Calculated properties

r²SCAN+rVV10 run on Y4PtPTe2 (space group P2/m, monoclinic) finished: elastic stiffness C46 = 17.4 GPa